Simulation summary

Task: estimate the r2SCANh result for Sr$_{2}$Ti$_{3}$O$_{8}$ (C2/m, no. 12).
Answer: electronic dielectric constant 4.12, min ω$_{opt}$(Γ) 62 cm⁻¹ and highest zone-centre vibrational frequency including the LO shift 761 cm⁻¹

Q: What does r2SCAN's bands fitted to HSE06's (with spin-orbit coupling) give for α-Zn$_{3}$V$_{2}$O$_{8}$?
A: The E$_{g}$ of the adopted band structure in HSE06 with spin-orbit interaction is 4.51 eV.